Calculated properties

Boltzmann equation in r²SCAN run on MnSc2S4 (Fd-3m) (remark: without scattering by spins) finished: highest-to-lowest directional ratio of lattice thermal conductivity κl at 300 K obtained by solving the BTE with r2SCAN force constants = 1.00, lowest principal lattice thermal conductivity at 300 K from the phonon Boltzmann equation with r2SCAN force constants = 8.96 W m-1 K-1, κl,avg (300 K, phonon BTE, r2SCAN) = 8.96 W m-1 K-1
DFT-r2SCAN run on LiTi3O6 (C2/m) finished: heat of formation = -3.16 eV/atom
r²SCAN+rVV10 run on schafarzikite-type ZnSb2O4 finished: magnetic moment = 0.00 Bohr magnetons per atom
Kwant, on bands from HSE06 with spin-orbit coupling run on kyawthuite (BiSbO4) (remark: or less, for an indirect gap, without phonons) finished: reverse tunneling current at VR = 0.3 V = -6 log₁₀ of A/cm²
r²SCAN+rVV10 run on Te2SeO7 (Pmn21) finished: shear modulus of elasticity = 20 GPa, modulus of elasticity = 51 GPa
DFT-r2SCAN run on MoPd3 (R-3m, No. 166) finished: calculated density = 11.51 g/cm^3, ΔE vs. competing phases = 54 meV atom⁻¹, atomisation energy per atom = 4.51 eV/atom, total density of states (TDOS) at EF = 1.17 per eV per atom
DFT-r2SCAN run on ordered Mg2In2.5Al0.5 (P4/m, No. 83) finished: rms Fermi velocity = 11.84 10⁵ m/s, a-axis plasma frequency = 7.80 eV, b-axis plasma frequency = 7.80 eV, c-axis plasma frequency = 7.80 eV
AMSET (on HSE06's bands) run on wurtzite-derived MgGeN2, wavelength: 355, thickness: 2000, diameter: 50, bias: 3, gap: HSE06, bands: hse06 finished: μn (photodiode) = 632.1 cm²/Vs, hole mobility in the photodiode = 67.5 cm²/Vs
r²SCAN+U run on CuAs2O6 (C2/c, No. 15) finished: magnetic moment = 0.00 Bohr magnetons per atom
r²SCAN0 run on NaCaP (F-43m, No. 216) finished: theoretical min. direct gap = 3.63 eV, calculated density = 2.02 g/cm^3, ΔE vs. competing phases = -48 meV atom⁻¹
r²SCAN+rVV10 run on ordered Ba0.25Sr2.75AlO4F (P422, No. 89) finished: shear modulus of elasticity = 64 GPa, modulus of elasticity = 160 GPa
DFT-HSE06 run on Ag2CdGeS4 (I-42m) finished: theoretical E_gap = 1.66 eV; vs observed: Ag2CdGeS4 (orthorhombic): band gap 2.32 eV